Computed values

Q: What does r²SCAN give for La2NiZn3Ga4 (P-4m2)?
A: The electrons per atom (filled shells, La 5d) is 2.3, the band centre from the Fermi level (filled shells, La 5d) is -2.25 eV, the electrons per atom (filled shells, La 4f) is 0.2, the band centre from the Fermi level (filled shells, La 4f) is -1.58 eV, the electrons per atom (filled shells, Ni 3d) is 8.9 and the band centre from the Fermi level (filled shells, Ni 3d) is -1.54 eV.

Task: estimate the r²SCAN+rVV10 result for UOBr3 (P42/mnm).
Answer: electrons per atom (filled shells, Br 4p) 5.1 and band centre from the valence band top (filled shells, Br 4p) -1.69 eV

Q: What does r²SCAN give for MnCoRuSb (F-43m)?
A: The electrons per atom (filled shells, Mn 3d) is 5.7, the band centre from the Fermi level (filled shells, Mn 3d) is -2.70 eV, the electrons per atom (filled shells, Co 3d) is 8.0, the band centre from the Fermi level (filled shells, Co 3d) is -2.10 eV, the electrons per atom (filled shells, Ru 4d) is 7.7 and the band centre from the Fermi level (filled shells, Ru 4d) is -2.66 eV.

Task: estimate the r²SCAN result for BaIn3Sn2 (C2/m).
Answer: electrons per atom (filled shells, Ba 5p) 6.0, band centre from the Fermi level (filled shells, Ba 5p) -14.33 eV, electrons per atom (filled shells, In 5s) 1.3, band centre from the Fermi level (filled shells, In 5s) -5.28 eV, electrons per atom (filled shells, In 5p) 1.9 and band centre from the Fermi level (filled shells, In 5p) -3.38 eV

Task: estimate the r²SCAN+rVV10 result for C15H11ClLiN3O4 (P-1).
Answer: electrons per atom (filled shells, H 1s) 0.7, band centre from the valence band top (filled shells, H 1s) -5.88 eV, electrons per atom (filled shells, Cl 3p) 1.4 and band centre from the valence band top (filled shells, Cl 3p) -8.20 eV

Q: What does r²SCAN give for Pd8Zn2Se (P4/mmm)?
A: The electrons per atom (filled shells, Pd 4d) is 9.4, the band centre from the Fermi level (filled shells, Pd 4d) is -2.59 eV, the electrons per atom (filled shells, Zn 3d) is 10, the band centre from the Fermi level (filled shells, Zn 3d) is -6.83 eV, the electrons per atom (filled shells, Se 4p) is 4.2 and the band centre from the Fermi level (filled shells, Se 4p) is -5.41 eV.

Q: What does r²SCAN give for La8CoIr2 (C2/m)?
A: The electrons per atom (filled shells, Ir 5d) is 7.9 and the band centre from the Fermi level (filled shells, Ir 5d) is -2.94 eV.

Q: What does r²SCAN give for Hf3N (P6322)?
A: The electrons per atom (filled shells, Hf 5d) is 2.8, the band centre from the Fermi level (filled shells, Hf 5d) is -1.98 eV, the electrons per atom (filled shells, N 2p) is 4.1 and the band centre from the Fermi level (filled shells, N 2p) is -5.16 eV.

Task: estimate the r²SCAN result for LaAuIn4 (Cmcm).
Answer: electrons per atom (filled shells, In 5s) 1.2, band centre from the Fermi level (filled shells, In 5s) -5.61 eV, electrons per atom (filled shells, In 5p) 2.0 and band centre from the Fermi level (filled shells, In 5p) -3.31 eV

Task: estimate the r²SCAN result for Zr3InN (P4/mbm).
Answer: electrons per atom (filled shells, N 2p) 4.1 and band centre from the Fermi level (filled shells, N 2p) -4.97 eV

Q: What does r²SCAN give for LaPt3Au9 (C2/m)?
A: The electrons per atom (filled shells, Au 5d) is 9.7 and the band centre from the Fermi level (filled shells, Au 5d) is -4.29 eV.

Task: estimate the r²SCAN result for CaPdGa5 (P4/mmm).
Answer: electrons per atom (filled shells, Pd 4d) 9.2, band centre from the Fermi level (filled shells, Pd 4d) -4.25 eV, electrons per atom (filled shells, Ga 4s) 1.2, band centre from the Fermi level (filled shells, Ga 4s) -6.15 eV, electrons per atom (filled shells, Ga 4p) 2.1 and band centre from the Fermi level (filled shells, Ga 4p) -3.37 eV

Task: estimate the r²SCAN result for ScHf2InN (P4/mmm).
Answer: electrons per atom (filled shells, Sc 3d) 1.8, band centre from the Fermi level (filled shells, Sc 3d) -2.36 eV, electrons per atom (filled shells, Hf 5d) 2.9, band centre from the Fermi level (filled shells, Hf 5d) -2.69 eV, electrons per atom (filled shells, In 5s) 1.1 and band centre from the Fermi level (filled shells, In 5s) -6.97 eV

Q: What does r²SCAN give for Pd8Ge2Te (C2/m)?
A: The electrons per atom (filled shells, Pd 4d) is 9.3, the band centre from the Fermi level (filled shells, Pd 4d) is -2.98 eV, the electrons per atom (filled shells, Ge 4s) is 1.4, the band centre from the Fermi level (filled shells, Ge 4s) is -9.64 eV, the electrons per atom (filled shells, Ge 4p) is 2.7 and the band centre from the Fermi level (filled shells, Ge 4p) is -4.41 eV.

Task: estimate the r²SCAN+rVV10 result for C5H9N3O2 (P21/c).
Answer: electrons per atom (filled shells, C 2p) 2.6, band centre from the valence band top (filled shells, C 2p) -5.61 eV, electrons per atom (filled shells, H 1s) 0.6, band centre from the valence band top (filled shells, H 1s) -5.23 eV, electrons per atom (filled shells, O 2p) 4.7 and band centre from the valence band top (filled shells, O 2p) -3.24 eV

Q: What does r²SCAN give for Y12Co5Sn (Immm)?
A: The electrons per atom (filled shells, Y 4d) is 2.1, the band centre from the Fermi level (filled shells, Y 4d) is -1.47 eV, the electrons per atom (filled shells, Co 3d) is 7.9, the band centre from the Fermi level (filled shells, Co 3d) is -1.85 eV, the electrons per atom (filled shells, Sn 5s) is 1.4 and the band centre from the Fermi level (filled shells, Sn 5s) is -7.51 eV.

Q: What does r²SCAN give for Ra2BiScO6 (Fm-3m)?
A: The electrons per atom (filled shells, O 2p) is 5.1 and the band centre from the valence band top (filled shells, O 2p) is -1.46 eV.

Task: estimate the r²SCAN result for Sr5Nb5O17 (Pnnm).
Answer: electrons per atom (filled shells, Nb 4d) 2.6, band centre from the Fermi level (filled shells, Nb 4d) -6.65 eV, electrons per atom (filled shells, O 2p) 5.0 and band centre from the Fermi level (filled shells, O 2p) -5.40 eV

Task: estimate the r²SCAN+U result for CsNaNpBr6 (P-31c).
Answer: electrons per atom (filled shells, Cs 5p) 6.0, band centre from the valence band top (filled shells, Cs 5p) -6.54 eV, electrons per atom (filled shells, Np 6d) 2.2, electrons per atom (filled shells, Np 5f) 3.8, band centre from the valence band top (filled shells, Np 5f) -0.83 eV and electrons per atom (filled shells, Br 4p) 5.4

Task: estimate the r²SCAN result for La2Zn4InGa3 (P-4m2).
Answer: electrons per atom (filled shells, La 5d) 2.4, band centre from the Fermi level (filled shells, La 5d) -2.21 eV, electrons per atom (filled shells, La 4f) 0.2, band centre from the Fermi level (filled shells, La 4f) -1.53 eV, electrons per atom (filled shells, Zn 3d) 9.9 and band centre from the Fermi level (filled shells, Zn 3d) -7.55 eV

Task: estimate the r²SCAN result for Y4Mg3Zn (P4/mmm).
Answer: electrons per atom (filled shells, Y 4d) 2.5, band centre from the Fermi level (filled shells, Y 4d) -1.20 eV, electrons per atom (filled shells, Zn 3d) 9.9 and band centre from the Fermi level (filled shells, Zn 3d) -7.07 eV

Task: estimate the r²SCAN+rVV10 result for C6H4ClCu2N5 (Cc).
Answer: electrons per atom (filled shells, Cu 3d) 9.7, band centre from the valence band top (filled shells, Cu 3d) -0.96 eV, electrons per atom (filled shells, C 2p) 2.4, band centre from the valence band top (filled shells, C 2p) -6.11 eV, electrons per atom (filled shells, N 2p) 3.1 and band centre from the valence band top (filled shells, N 2p) -5.78 eV

Q: What does r²SCAN give for InRh4S8 (F-43m)?
A: The electrons per atom (filled shells, In 5s) is 1.0, the band centre from the Fermi level (filled shells, In 5s) is -6.55 eV, the electrons per atom (filled shells, In 5p) is 1.5, the electrons per atom (filled shells, Rh 4d) is 7.8, the band centre from the Fermi level (filled shells, Rh 4d) is -2.49 eV and the electrons per atom (filled shells, S 3p) is 4.4.

Task: estimate the r²SCAN result for Ir2Te3 (R-3c).
Answer: electrons per atom (filled shells, Ir 5d) 7.9, band centre from the Fermi level (filled shells, Ir 5d) -3.25 eV, electrons per atom (filled shells, Te 5s) 1.8, band centre from the Fermi level (filled shells, Te 5s) -12.48 eV, electrons per atom (filled shells, Te 5p) 4.1 and band centre from the Fermi level (filled shells, Te 5p) -4.34 eV